Simulation summary

r2SCAN+rVV10 run on CuInP2S6-type monolayer of CuGaP2Se6 at the transition state of uniform reversal with its dipole like the polar form's, taken dipole up, perpendicular applied field D/ε0, positive when pointing up, clamped-ion (remark: not checked against measurements) finished: energy relative to its polar form at 2 V/nm = 103.56 meV per 10-atom cell